First-principles data

Task: estimate the r2SCAN+D3(BJ) result for Ge substituting for As in chalcopyrite CdSiAs2 in I-42d (1 in 16).
Answer: net spin moment of the cell 0.994 μB and largest spin moment on one atom 0.203 μB

Q: What does DFT-HSE06 give for oxygen at the carbon position (OC) in α-titanium aluminum carbide 312 (1 of 16 replaced)?
A: The substitution energy is -3.38 eV.